With PBEsol ΔSCF on r²SCAN+rVV10 geometries, we obtain for a surface Al atom (bonded to 3 F, and to Cl of the adsorbate; 0.4 Å above the adsorbate-free surface's top heavy atom) beside reacted HfCl4 (split into Cl3Hf (on F) and Cl (on Al)) on fluorinated α-Al$_{2}$O$_{3}$(1-102) (8.2 nm⁻² terminal F, 8.2 nm⁻² bridging F) (adsorbed at a surface density of 0.82 × 10¹⁴ per cm²) (remark: its lab check passed, but had no case like this; the surface is metastable, as it has a lower form; its calibration, in a metal, may not carry over; other products may be lower) a core-level Al 2p3/2 binding energy (from the vacuum level of the adsorbate-free surface, calibrated to one measured line) of 84.42 eV.